First-principles data

TiNiSnS3 (P21/m), sheet, 2 layers by HSE → computed band gap 0.00 eV
ordered Cd₀.₅Zn₀.₅S (Pm), point defect P_S (site 4 of 8), 1 out of 16 by GGA-PBEsol (remark: doubtful: the moment doesn't fit the electron count, so bands are partly filled on this k-mesh) → net spin moment of the cell 0.558 μB, largest spin moment on one atom 0.131 μB